Task: estimate the result of a mean-field microkinetic model on r2SCAN+rVV10//rev-vdW-DF2 (worse than guessing on published processes) for thermal ALD of CoSi2 on Co/Si-terminated CoSi2(110) from Co(EtCp)2, then Si3H8 (doses: 10 Pa for 2 s then 100 Pa for 10 s, with 5 s purges) (remark: this model missed its lab check; growth from the precursor alone may be false; the model has no sink for the precursor's carbon, so any that stays limits growth; no growth of CoSi2, with solid SiC favoured; that may be false, as this functional puts deposition too far uphill).
Answer: net growth per cycle (GPC) of Co at 400 °C 0.00 atoms/nm² and net growth per cycle (GPC) of Si at 400 °C 0.00 atoms/nm²

Task: estimate the G0W0@ωB97X-D3(BJ)//ωB97X-D3(BJ) result for gaseous YCp2 (name: bis(cyclopentadienyl)yttrium) (remark: not checked against measurements).
Answer: negative of the energy of occupied level 7 relative to vacuum, counted from the highest, degenerate levels grouped 13.6 eV, negative of the energy of occupied level 8 relative to vacuum, counted from the highest, degenerate levels grouped 17.4 eV, negative of the energy of occupied level 9 relative to vacuum, counted from the highest, degenerate levels grouped 17.9 eV, negative of the energy of occupied level 10 relative to vacuum, counted from the highest, degenerate levels grouped 22.3 eV, negative of the energy of occupied level 11 relative to vacuum, counted from the highest, degenerate levels grouped 26.5 eV and negative of the energy of occupied level 12 relative to vacuum, counted from the highest, degenerate levels grouped 31.5 eV

Q: What does DD-PBE0 on HSE06 geometries give for C on Si's site next to interstitial Na in alpha-quartz SiO2 (space group P3221) (charge 0, spin 1/2, about C1 symmetry, nucleus: O with 1 C at 1.38 Å, 1 Si at 1.65 Å and 1 Na at 2.28 Å, 1.38 Å from the atom with the most spin)?
A: The ¹⁷O isotropic hyperfine coupling constant is -12.8 MHz, the axial component of the ¹⁷O hyperfine tensor, (A∥ − A_iso)/2 is -15.2 MHz, the eQV_zz/h at the ¹⁷O nucleus is -9.18 MHz and the net unpaired spin inside the atomic Voronoi polyhedron is 0.076 electrons.

Task: estimate the LAK with a full core hole on r2SCAN geometries result for an O atom (neighbours Zn at 1.91 Å (which has 4 O), Zn at 1.91 Å (4 O), Zn at 1.96 Å (4 O), Zn at 2.30 Å (5 O); 2.58 Å from the defect) at an O vacancy (charge +2; the missing O was bonded to 1 In and 2 Zn; nearest metals Zn at 2.2 Å, Zn at 2.3 Å, In at 2.4 Å, Zn at 3.1 Å and In at 3.1 Å) in amorphous In-Ga-Zn oxide (In:Ga:Zn = 2:1:3) (1 eV broadening, energy scale calibrated to ZnO's measured peak) (remark: not checked against measurements; a learned potential made the glass).
Answer: O K-edge absorption intensity at the top of peak 1 of 3 (as a cross section) 0.77 Mb, O K-edge XAS peak cross-section (peak 2 of 3) 0.62 Mb and absolute height of the 3rd of 3 oxygen K-edge absorption peaks 0.66 Mb

Task: estimate the PBEsol on HSE06 geometries result for a pair made of fluorine in an interstitial position and niobium incorporated on the zirconium sublattice (F_i–Nb_Zr) in monoclinic zirconium oxide (charge -1, spin 1/2, about C1 symmetry, nucleus: Zr with 7 O at 2.05 to 2.30 Å, 3.38 Å from the atom with the most spin).
Answer: net unpaired spin inside the atomic Voronoi polyhedron 0.008 electrons

Q: What does rev-vdW-DF2 with HSE06 band edges give for silver incorporated on the lead sublattice (Ag_Pb) in Pb2ZrTiO6 (lead zirconate titanate 50/50) (space group No. 160) (on the 3a site with 9 O neighbours at a mean 2.77 Å, with the pure elements as reservoirs) (remark: not checked against measurements)?
A: The midgap formation energy is 1.98 eV and the thermodynamically stable charge state at EF = E_VBM + Eg/2 is -1 e.

Q: What does HSE06 on r2SCAN geometries give for an O atom (bonded to 3 In and 1 Ga; 2.61 Å from the defect) at an O vacancy holding one H (charge -1; as H on metal; the missing O was bonded to 2 In and 1 Ga; nearest metals In at 2.0 Å, In at 2.1 Å, Ga at 2.1 Å, Zn at 2.7 Å and Zn at 3.2 Å) in amorphous In-Ga-Zn oxide (In:Ga:Zn = 2:1:1) (remark: such values missed their lab check; a learned potential made the glass; it may ionize in a larger cell; metals trap two of the electrons, and in HSE06 such forms are almost never as stable as charge +1)?
A: The C_Q (e²qQ/h) of ¹⁷O is -3.88 MHz.

Task: estimate the r2SCAN-D4/SMD//B3LYP-D4 result for the aqueous cleavage of the Si-Si bond of Si(NH2)3-SiH3 (a cluster model of silicon-rich nitride) by F⁻ (3 further explicit waters, etchant at 1 mol/L, associative path) (remark: this method missed its lab check).
Answer: product-complex free energy at 25 °C, referenced to the free reactants -71.3 kJ mol⁻¹

Q: What does HSE06 ΔSCF on r2SCAN+rVV10 geometries give for a C atom (in C2H3O2; bonded to 2 O and C) of reacted acetic acid (split into C2H3O2 (on Hf) and H (on O)) on HfO2 (amorphous, bare surface) (coverage 0.84 per nm²) (remark: not checked against measurements; one small patch, and a learned potential made the glass; other products may be lower; less sure, as electrons probably drifted into a level that the hole pulls down)?
A: The C 1s binding energy shift relative to C bonded to 2 O and C in gas-phase AcOH is -1.29 eV.

Q: What does HSE06 on r2SCAN geometries give for BN in the cubic F-43m structure with 3.12% of the N atoms replaced by Se (2.7×10²¹ cm⁻³) (periodic array of neutral dopants, at the undoped r2SCAN lattice, no spin-orbit coupling) (remark: this method missed its lab check)?
A: The rigid-band conductivity effective mass of the pure host at the same free-electron density is 0.431 mₑ and the bare plasma energy for the same number of electrons in the rigid bands of the undoped host is 2.92 eV.

Q: What does r²SCAN give for selenium incorporated on the oxygen sublattice (Se_O) in bixbyite indium sesquioxide (space group No. 206) (net spin 0 μB at charge +4 and 1 μB at charge +3) (remark: it has rearranged away from the named sites; one charge is never the lowest (negative U); this method missed its lab check)?
A: The (4+/3+) CTL above the VBM is 1.09 eV and the (4+/3+) CTL below the CBM is 0.58 eV.

Task: estimate the PBEsol result for monoclinic ZrO2:(N,H) (P21/c, N on 1.56% and H on 1.56% of anion sites) (stress-free, Zr32O62NH cell) (remark: not checked against measurements).
Answer: average ion-clamped dielectric constant ε∞ 5.37

Q: What does TASK on r2SCAN+rVV10 geometries give for a shorted MFM stack of TaC(110)/o-Hf0.5Zr0.5O2(001) (Pca21)/TaC(110) (8 cation planes thick, ordered alloy, rock-salt TaC strained to fit the film, abrupt single-domain model, polarization counted from cubic fluorite) (remark: the same calculation in r2SCAN+rVV10 missed its lab check; includes any change in the interface's bonding)?
A: The ΔΦB for electrons (P away from electrode − P toward electrode) is 1.26 eV.

Q: What does RPBE//r2SCAN+rVV10 give for the ligand transfer F* + Al(NMe2)3 → NMe2* + AlF(NMe2)2, which hands NMe2 to a top Li atom (originally bonded to 5 F) on LiF(100) surface (1.18 nm² cell) (remark: r2SCAN+rVV10 missed its lab check on barriers; a higher saddle may lie on the way; a lower path may exist; a surface atom is also pulled from its site; the saddle may be that of another motion)?
A: The reaction barrier with respect to the adsorbed reactant is 2.17 eV, the ETS relative to the separated reactants is 2.37 eV and the backward barrier from the adsorbed product state is 0.62 eV.

Task: estimate the ωB97X-D3(BJ) result for gaseous MgH(NiPr2) (name: (diisopropylamido)hydridomagnesium).
Answer: Mg–H interatomic distance (central atom to ligand) 1.701 Å, interatomic distance d(Mg-N) 1.908 Å and H–Mg–N angle 180 degrees

Task: estimate the r2SCAN with semicore states result for an O atom (bonded to 2 In and 1 Zn at 1.90 to 2.08 Å) in amorphous phase of In-Ga-Zn-O with 2:1:2 cation stoichiometry (defect-free, quenched sample 5) (remark: such values missed their lab check; a learned potential made the glass).
Answer: C_Q (e²qQ/h) of ¹⁷O 4.34 MHz